First-principles data

At the HSE06 ΔSCF on r2SCAN+rVV10 geometries level, a Si atom (in C6H16NSi; bonded to N and 2 C, and to O of the surface) of the adsorbed product of the step O-H* + SiMe3(NEt2) → O-SiMe2(NEt2)* + CH4 on amorphous SiO2 with 4.1 OH per nm² (coverage 0.69 per nm²) (remark: not checked against measurements; one small patch, and a learned potential made the glass; the surface is metastable, as it has a lower form; the product may have lower forms) shows a core-level Si 2p3/2 binding-energy shift (relative to Si bonded to N and 3 C in gaseous SiMe3(NEt2)) of 1.21 eV.